Computed values

Formula & Symmetry & Case & Functional & Electron effective mass [electron masses] \\
\hline
Zr3GeO8 & I-42m & - & r2SCAN meta-GGA & 1.48 \\
Sb2SeS2 & Pnma & - & r²SCAN+rVV10, without spin-orbit coupling, over all directions & 0.40 \\
chalcopyrite ZnGeP2 & I-42d & - & HSE06 with spin-orbit coupling where it matters & 0.38 \\
tetragonal NaBiSe2 & P4_12_12 & carriers: electrons & HSE06 with spin-orbit coupling where it matters & 0.27 \\